Computed values

Task: estimate the RPBE//r²SCAN+rVV10 result for the removal of one surface atom as PH3(g) on H/InP(110) with 10.9 H atoms nm⁻² adsorbed on the originally clean surface (A = 1.47 nm² per surface cell) (remark: not checked against measurements; a rebuilt layer, which a real surface needn't reach; an upper bound).
Answer: removal energy (at the easiest site found, with any ligands taken from the surface) 0.18 eV

Q: What does LAK on r²SCAN geometries give for an In atom (neighbours O at 2.03, 2.08, 2.09 and 2.10 Å; nearest metal In at 3.13 Å; 2.41 Å from the defect) at an O vacancy (charge +2; the missing O was bonded to 4 In; nearest metals In at 2.2 Å, In at 2.4 Å, In at 2.5 Å, In at 2.7 Å and In at 3.6 Å) in amorphous InGaZnO_x (In/Ga/Zn molar ratio 4/1/1) (remark: such values missed their lab check, which had only other elements; a learned potential made the glass)?
A: The quadrupole coupling C_Q of ¹¹⁵In is -197 MHz and the field-gradient asymmetry η is 0.66.

Q: What does r²SCAN give for an O atom (bonded to 4 Zn; 3.73 Å from the defect) at an O vacancy holding two H (charge +2; as one H on metal and a hydroxyl; the missing O was bonded to 1 Ga and 3 Zn; nearest metals Zn at 1.9 Å, Zn at 2.0 Å, Zn at 2.3 Å, Ga at 3.1 Å and Zn at 3.4 Å) in amorphous InGaZnO_x (In/Ga/Zn molar ratio 2/1/3) (remark: not checked against measurements; a learned potential made the glass; without the cell's charged background, about 0.2 eV higher per unit of positive charge; with the core hole its sign may differ)?
A: The initial-state O 1s binding-energy shift (relative to its element's mean in the defect-free film) is 0.14 eV and the initial-state O 1s binding-energy shift (relative to the same atom without the defect) is 0.10 eV.

Q: What does HSE06 give for K_i-C_O in α-quartz silicon dioxide (spin magnetic moments of 2 and 1 μB in charge states +1 and 0, respectively, metastable in charge state +1) (remark: a lower electronic state was found; such energies were too low in their lab check)?
A: The vertical emission energy if radiative (electron capture at charge +1) is 4.23 eV, the vertical photoionization energy (electron release from charge 0) is 7.59 eV, the vertical emission energy if radiative (hole capture at charge 0) is 0.24 eV and the vertical photoionization energy (hole release from charge +1) is 3.59 eV.

Q: What does LAK on r²SCAN geometries give for an O atom (bonded to 2 Ga and 1 Zn; 2.29 Å from the defect) at an O vacancy (charge +2; the missing O was bonded to 3 Zn; nearest metals Zn at 1.8 Å, Zn at 1.9 Å, Ga at 3.0 Å, Ga at 3.1 Å and Ga at 3.2 Å) in amorphous Ga-Zn-O with Ga:Zn = 1:2 (remark: such values missed their lab check; a learned potential made the glass; includes a lasting rearrangement of the glass)?
A: The quadrupole coupling C_Q of ¹⁷O is 4.51 MHz.

Task: estimate the PBEsol result for the band of the antisymmetric Si-C stretch of CH3 bonded to Si (mixed with the rock of CH3 bonded to Si; 2 modes per cell) at the reacting site after the step O-H* + SiMe3(NMe2) → O-SiMe3* + HNMe2 on hydroxylated monoclinic HfO2(001), with 7.6 bridging OH per nm² (1.1 nm² cell) (remark: not checked against measurements; the product may have lower forms).
Answer: infrared intensity (per cell, field normal to the surface) 0.1 km/mol

Q: What does HISS give for F on N's site with added H near the interface of Al2O3 on GaN(0001) (in the GaN, 4.7 Å away from interface 1 with Al2O3, gallium face (0001)) (remark: one site in one model; shallow levels aren't counted; its depth differs with its charge)?
A: The stable charge with the Fermi level at the VBM of GaN is 3 e and the stable charge with the Fermi level at the CBM of GaN is 1 e.

Q: What does r²SCAN give for an O atom (bonded to 3 Ga; 3.03 Å from the defect) at an O vacancy (charge 0; the missing O was bonded to 3 Ga; nearest metals Ga at 1.4 Å, Ga at 1.6 Å, Ga at 2.6 Å, Ga at 3.3 Å and Ga at 3.3 Å) in amorphous Ga-Zn oxide (Ga:Zn = 5:1) (remark: such values missed their lab check; a learned potential made the glass; includes a lasting rearrangement of the glass)?
A: The quadrupole coupling C_Q of ¹⁷O is 2.82 MHz and the field-gradient asymmetry η is 0.82.

Q: What does harmonic transition-state theory on optB88-vdW//rev-vdW-DF2 give for scission of AlH(CH3)* into AlH* and CH3* on Al-terminated ZrAl3 (110) in the D0₂₃ (ZrAl3-type) structure (remark: the same calculation in rev-vdW-DF2 missed its lab check on barriers)?
A: The log10 of the forward rate constant in s⁻¹ (200 °C) is 6.9, the log10 of the forward rate constant in s⁻¹ (300 °C) is 7.9, the log10 of the forward rate constant in s⁻¹ (400 °C) is 8.6 and the log10 of the backward rate constant in s⁻¹ (300 °C, per site at unit coverages) is 10.7.

Q: What does HSE06+rVV10 on r²SCAN+rVV10 geometries give for one hafnium atom on an unsupported 1H-MoTe2 monolayer with a pair of tellurium vacancies stacked directly above one another in the two faces (remark: not checked against measurements; the saddle is unconfirmed; a trap on the path costs more to leave; leaving the opening costs more)?
A: The barrier to pass through the sheet from where it lands is 0.77 eV.

Task: estimate the ωB97X-D3(BJ) result for the transition state of the gas-phase abstraction Ni(dmap)2 + CH3 → Ni(CH3N(CH3)CH2C(CH3)O)(dmap) + CH4 (doublet path; dmap: 1-dimethylamino-2-propoxide).
Answer: C-H distance (breaking bond) 1.24 Å, C-H Mayer bond order (breaking bond) 0.60, C-H distance (forming bond) 1.55 Å and C-H Mayer bond order (forming bond) 0.41

Q: What does r²SCAN give for an additional N atom in a-TaC (single cell, highest saddle point on the lowest-barrier percolation path, Ta neighbors at 1.91, 1.98 and 2.00 Å) (remark: a learned potential made the glass)?
A: The imaginary vibrational frequency of N in the fixed host (lowest of three modes) is 159 cm⁻¹, the vibrational frequency of N in the fixed host (middle of three modes) is 669 cm⁻¹ and the vibrational frequency of N in the fixed host (highest of three modes) is 798 cm⁻¹.

Q: What does r²SCAN+rVV10 give for the reaction S-S + H2 → S-H + H-S of one molecule with one S-S bond in GeS2 with an amorphous structure (mean value for 2 representative bonds) (remark: barely checked against measurements; a learned potential made the glass; probably about 0.2 eV too low, to judge by coupled cluster on molecules; many such bonds gave no path)?
A: The activation barrier (from the molecule's lowest state beside the bond) is 2.03 eV.

Task: estimate the ωB97X-D3(BJ) result for the product complex of the gas-phase protolysis Rh(Me-amd)(CO)2 + PH3 → Rh(PH2)(CO)2 + HMe-amd (singlet; HMe-amd: N,N'-dimethylacetamidine, Me-amd: N,N'-dimethylacetamidinate).
Answer: entropy at 298 K and 1 bar relative to the separated reactants -144.2 J/(mol K), C-P distance (additional bond between the two reactants) 2.93 Å, C-P Mayer bond order (additional bond between the two reactants) 0.13 and total Hirshfeld charge on the first reactant's atoms 0.15 e

Task: estimate the HSE06-D3(BJ)//r²SCAN+rVV10 result for the reaction GeH4(g) → GeH3* + H* (dissociative adsorption; GeH3 goes to the Al atom and H to the As atom) at two bonded surface atoms (bare Al and bare As) on pristine AlAs(110) (lateral cell size 1.36 nm²) (remark: r2SCAN+rVV10 missed its lab check on barriers).
Answer: activation barrier (from the adsorbed state) 1.11 eV, transition-state energy (relative to the separated reactants) 0.55 eV and reverse barrier 0.72 eV

Task: estimate the r²SCAN+rVV10//rev-vdW-DF2 result for the reaction Cu(dmap)2* → Cu(CH3N(CH3)CH2CH(CH2)O)(dmap)* + H* on Al-terminated θ-CuAl2(001) (dmap: 1-dimethylamino-2-propoxide) (remark: this method puts whole depositions too far uphill; a bond is so stretched that an adsorbate may be little more than its pieces).
Answer: reaction energy (each species adsorbed separately) 0.71 eV

Task: estimate the rev-vdW-DF2 result for the reaction 5 MoH2Cp2(g) + 3 SiCl4(g) + 11 H2(g) → Mo5Si3(s) + 5 CpH(g) + 15/2 C2H4(g) + 5 C2H2(g) + 12 HCl(g) (remark: this method missed its lab check, putting depositions too far uphill).
Answer: electronic reaction energy 17.04 eV, reaction free energy with each gas at 1 bar (200 °C) 7.94 eV, reaction free energy with each gas at 1 bar (300 °C) 5.90 eV and reaction free energy with each gas at 1 bar (400 °C) 3.90 eV

Task: estimate the r²SCAN-D4/SMD//B3LYP-D4 result for the aqueous-phase H2O2 oxidation of the Si(SiH3)F2-SiH3 cluster model of Si at its Si-Si bond (multistep oxidation, 1 extra explicit water, 1 M etchant) (remark: this method missed its lab check).
Answer: Gibbs energy barrier at 25 °C (largest rise from the reactants or any minimum reached first) 93.3 kJ/mol and log10 of the Eyring rate per bond in s⁻¹ (25 °C, 1 mol/L of etchant) -3.6

Task: estimate the HSE06 result for an O vacancy in amorphous In-Hf oxide (In:Hf = 5:1) (mean over 5 sites with 3 In around the O site, Fermi level at the conduction band minimum, against ½O2) (remark: a learned potential made the glass; not checked against measurements; some of its traps are shallow in r2SCAN, and may ionise in a larger cell).
Answer: formation energy (charge 0) 3.07 eV

Task: estimate the ωB97M-V/SMD//B3LYP-D4 result for the first transition state in the aqueous cleavage of the Si-N bond of SiH(OH)2-NHSiH3 (a cluster model of silicon nitride) by OH⁻ with N(CH3)4⁺ (3 further explicit waters, etchant at 1 mol/L, its parts already together, associative path; at this point: Si-O forms).
Answer: Si-N Wiberg bond order (bond to the leaving group) 0.75, intrinsic atomic orbital charge on the central Si 1.60 e, intrinsic atomic orbital charge on the leaving N -1.20 e and Si-O Wiberg bond order (forming bond) 0.14

Task: estimate the HSE06 ΔSCF on r²SCAN+rVV10 geometries result for a surface Zn atom (bonded to 4 O; 1.3 Å below the adsorbate-free surface's top heavy atom; one of 2 alike) beside the adsorbed product of the step O-H* + ZnMe2 → O-ZnMe* + CH4 on hydroxylated wurtzite ZnO(0001) (5.6 bridging OH/nm²) (adsorption density 0.92 nm⁻²) (remark: its lab check passed, but had no case like this; the slab has an unscreened polarization field; the slab's own field lowers the top's lines by roughly 0.2 eV against the substrate's; its calibration, in a metal, may not carry over; the product may have lower forms).
Answer: core-level Zn 2p3/2 binding energy (from the vacuum level of the adsorbate-free surface, calibrated to one measured line) 1024.51 eV

Task: estimate the r²SCAN ΔSCF on r²SCAN+rVV10 geometries result for a surface Ir atom (bonded to H and 9 Ir; 0.1 Å above the adsorbate-free surface's top heavy atom) beside the adsorbed product of the step Et* → CH2=CH2* + H* (earlier: Et is adsorbed alone) on Ir(111) (clean surface) (adsorption density 0.98 nm⁻²) (remark: the product may have lower forms).
Answer: core-level Ir 4f7/2 binding energy (from the Fermi level, calibrated to one measured line) 60.56 eV, core-level Ir 4f7/2 binding-energy shift (relative to the substrate's own line) -0.25 eV, initial-state part of the Ir 4f7/2 shift (relative to the substrate's own line) -0.41 eV and final-state (screening) part of the Ir 4f7/2 shift (relative to the substrate's own line) 0.16 eV

Q: What does r²SCAN+rVV10 give for an Os adatom on Ta(110)?
A: The distance to the nearest Ta atom (at the easiest hop's saddle) is 2.38 Å, the height above the clean surface's outermost atom (at the easiest hop's saddle) is 1.76 Å, the Bader charge (at the easiest hop's saddle) is -1.13 e and the magnitude of its Hirshfeld spin moment (at the easiest hop's saddle) is 0.00 μB.

Task: estimate the RPBE//rev-vdW-DF2 result for the reaction Rh(EtCp)(chd)* → Rh(cyclo[C(CHCH3)CHCHCHCH])(chd)* + H* on Rh(211) precovered with 1.1 (EtCp) per nm² (1.78 nm² cell, chd: 1,3-cyclohexadiene) (remark: an adsorbate's ring lies on the surface, and has nearly left its metal; DFT didn't follow the whole path; the reactant is unbound in this method, so this means little).
Answer: activation barrier from the adsorbed reactant 0.73 eV